Simulation summary

| Formula | Case | Method | Remark | As 3d initial-state CLS vs. defect-free bulk [eV] |
|---|---|---|---|---|
| AlAs | arsenic-on-aluminum antisite, charge +2, atom: As with 4 As at 2.48 Å, part of the defect | r2SCAN ΔSCF | such values missed their lab check | 3.35 |